Q: What does DFT-LDA give for orthorhombic Sn2SSe [Pmn21]?
A: The average volume per atom is 24 A^3/atom.